Calculated properties

| Crystal | Symmetry | Case | Functional | Remark | Result |
|---|---|---|---|---|---|
| cubic In2O3 | - | H in an interstitial position, charge state +1, free-carrier scattering neglected | PBEsol (partly with r2SCAN force constants) + T-matrix and Boltzmann transport | the same calculation in r2SCAN missed its lab check on dopants that give free carriers; the defect's scattering is probably a little low | 300 K lattice thermal conductivity at a defect density of 1E17 cm-3 12.8 W/mK; k_L (300 K, defect conc. 1e18 cm⁻³) 12.8 W/mK; lattice thermal conductivity (LTC) with 1 × 10^19 defects/cm^3 at T = 300 K 12.7 W/mK; phonon thermal conductivity at 300 K and a defect density of 1 × 10²⁰ cm⁻³ 12.1 W/mK; lattice thermal conductivity κ_L (300 K, 1e21 defects/cm³) 9.32 W/mK |
| Ta3N5 | Cmcm | B on N's site, on the 4c site with 4 Ta neighbours at a mean 2.14 Å | r2SCAN with HSE06 band edges | - | (+5/+2) thermodynamic transition level above the valence band edge 1.71 eV; (+5/+2) thermodynamic transition level below the conduction band edge 0.56 eV; (+2/0) thermodynamic transition level above the valence band edge 1.99 eV; (+2/0) thermodynamic transition level below the conduction band edge 0.28 eV |
| an isolated pair of neutral Rh and I atoms | - | lowest electronic state found, relative to the separate atoms | scalar-relativistic PBE0 | not checked against measurements | E_int at R = 0.35 Å 8961.5 eV; E_int at R = 0.4 Å 6193.5 eV; E_int at R = 0.45 Å 4481.1 eV; E_int at R = 0.5 Å 3334.5 eV; E_int at R = 0.6 Å 1898.3 eV; E_int at R = 0.7 Å 1095.0 eV |
| β-Si3N4 | P6_3/m, no. 176 | defect pair of N-site C and Si-site P, charge +1, spin 1/2, on the N site with 3 Si at a mean 1.73 Å, about Cs symmetry, nucleus: N with 3 Si at 1.73 Å, 2.88 Å from the atom with the most spin, mean of 2 alike | HSE06 hybrid DFT | - | integrated p spin density inside the atomic PAW sphere 0.008 electrons |
| amorphous oxide of Ga and Zn in the atomic ratio 1:5 | - | O atom (bonded to 1 Ga and 2 Zn; 2.40 Å from the defect) at interstitial H (charge -1; as a hydroxyl; nearest metals Zn at 2.4 Å, Zn at 2.4 Å, Zn at 2.4 Å, Ga at 2.9 Å and Zn at 2.9 Å) | r2SCAN meta-GGA | such values missed their lab check; a learned potential made the glass; metals trap two of the electrons, and in HSE06 such forms are almost never as stable as charge +1 | ¹⁷O C_Q 4.71 MHz; asymmetry parameter of the nuclear quadrupole interaction 0.12 |
| the reaction SiH2F2* → SiH2F* + F* on Si-terminated PtSi(011) (axes b < a < c) | - | - | harmonic transition-state theory on r2SCAN+rVV10//rev-vdW-DF2 | the same calculation in rev-vdW-DF2 missed its lab check on barriers | lg(k_fwd/s⁻¹) at 200 °C 5.5; lg(k_fwd/s⁻¹) at 300 °C 6.5; lg(k_fwd/s⁻¹) at 400 °C 7.2; log10 of the backward rate constant in site⁻¹ s⁻¹ at 300 °C and unit coverages -4.4; log10 of the reactive sticking probability at 300 °C -6.4 |
| gas-phase dissociative electron attachment e⁻ + PMe2(NHMe) → PMe(NHMe) + CH3⁻ | - | - | r2SCAN-D4//ωB97X-D3(BJ) | not checked against measurements | thermochemical threshold at 0 K 2.77 eV |
| a-SiOC (9 at.% C, H-free, Si42C10O64 supercell) | - | one Xe atom | transition-state theory on r2SCAN on r2SCAN+rVV10 geometries | not checked against measurements; the glass is a bond-switching model; may hold only below about 10^3 Pa; uncertain by an order of magnitude or more; a real film may be far more permeable; in some cells the top is approximate, as no saddle converged | log10 permeability in mol/(m s Pa) at 25 °C (dilute-gas limit, median of 5 cells) -55.6 |
| β-Ga2O3 | - | Ga vacancy, charge +1, spin 1, on the Ga site with 4 O at a mean 1.84 Å, about C1 symmetry, nucleus: Ga with 6 O at 1.91 to 2.17 Å, 4.48 Å from the atom with the most spin | r2SCAN on HSE06 geometries | a lower, rearranged state exists; the state is in doubt; the isotropic part lacks core polarization; in a test radical the isotropic part was over 25% off the all-electron value | isotropic hyperfine parameter a(⁶⁹Ga) -12.8 MHz; Ga-69 dipolar hyperfine constant A_dip (A∥ = A_iso + 2A_dip) 0.59 MHz |
| sphalerite ZnTe | - | N in an interstitial position | DD-RSH-CAM | a lower state may be missing; this method missed its lab check on levels | emission bandwidth at 300 K for hole capture by a center of charge -1 0.42 eV |
| fluorine substituting for oxygen in amorphous InGaZnO4 generated with a cooling rate of 270 K/ps | - | O site coordinated by one Ga (1.87 Å), two Zn (2.03, 2.05 Å) and one In (2.26 Å) in the pristine host | HISS | a learned potential made the glass; not checked against measurements; one site in one model; includes a lasting rearrangement of the glass | (+1/-1) thermodynamic transition level below the conduction band edge -0.07 eV |
| Lu2Zn17 | R-3m, no. 166 | DFT-r2SCAN optimised crystal structure | HSE06 + Boltzmann transport with a constant relaxation time | the same calculation in r2SCAN missed its lab check on Hall coefficients for a constant mean free path; the mean Hall coefficient's sign depends on the scattering that is assumed | ordinary low-field Hall coefficient R_H for B ∥ a at 295 K (negative for electrons) -0.651 ×10⁻¹⁰ m³/C; normal Hall coefficient at 295 K in a weak magnetic field parallel to c (negative for n-type conduction) 0.317 ×10⁻¹⁰ m³/C; ordinary ⟨R_H⟩ (295 K, B → 0, orientation average) -0.328 ×10⁻¹⁰ m³/C |